DFT results

the reaction Rh(acac)(cod)* → Rh(acac)* + cod* on Rh(211) precovered with 4.5 Si per nm², 1.78 nm² cell, acac: acetylacetonate, cod: 1,5-cyclooctadiene
functional: optB88-vdW//rev-vdW-DF2
remark: the same calculation in rev-vdW-DF2 missed its lab check on clean surfaces' barriers; DFT didn't follow the whole path
activation energy (Ea) relative to the adsorbed reactant state: 1.01 eV
transition-state energy relative to the gas-phase reactant: -2.18 eV

oxidation of the Ge–Si bond in the SiGe cluster model Ge(SiH3)(OH)2-SiH3 by HO2⁻ in water, 1 further explicit water, etchant at 1 mol/L, a second alternative to the lowest path found, multistep oxidation
functional: ωB97M-V/C-PCM//B3LYP-D4
remark: this method missed its lab check; rough, as a constrained structure stands in for a saddle; with so few waters the barrier may be far off; ωB97M-V's barriers for Ge and SiGe are far above those from measured etch rates
ΔG‡(25 °C, largest rise from reactants or any earlier minimum): 44.2 kJ/mol